Calculated properties

Formula & Symmetry & System & Method & Remark & Result \\
\hline
hcp Ru(10-10) slab & - & d$_{slab}$ = 4.7 Å & DFT (PBEsol) & - & density of states within about 0.2 eV of the Fermi level 1.511 states/eV per atom \\
CoNi$_2$Si$_6$(100) slab & #71 & d$_{slab}$ = 5.7 Å & DFT-LDA & doubtful & density of states within about 0.2 eV of the Fermi level 0.501 states/eV per atom \\
Ta$_3$CN$_2$(010) slab & #38 & d$_{slab}$ = 18.5 Å & DFT-LDA & - & density of states within about 0.2 eV of the Fermi level 0.353 states/eV per atom \\
Heusler MnCo2Sb & Fm-3m & (110) surface, 4.2 Å film & DFT (PBEsol) & - & density of states within about 0.2 eV of the Fermi level 1.113 states/eV per atom; spin polarisation near the Fermi level -0.05 %; largest spin moment on one atom 3.404 μB \\